{"formula": "triclinic Sn₂Si₄C₃Ge₃", "sg": "P1, no. 1", "case": "neutral silicon vacancy (site 4 of 4), relative to the pure elements, supercell of 24 atoms", "xc": "LDA", "remark": "doubtful: it includes the strain energy of another functional's geometry", "formation energy [eV]": 0.32}